Calculated properties

We ran HSE06 on As in an interstitial position (As_i) in zinc-blende GaP (q = -1) (remark: from a small supercell, whose images affect the defect strongly) and found that its distance from As to P (the nearest P) is 2.26 Å, its stretching force constant between As and P (the nearest P) is 11.0 eV/Å², its distance from As to Ga (the nearest Ga) is 2.32 Å, its stretching force constant between As and Ga (the nearest Ga) is 10.2 eV/Å², its distance from As to Ga (the 2nd nearest Ga) is 2.38 Å and its stretching force constant between As and Ga (the 2nd nearest Ga) is 8.2 eV/Å².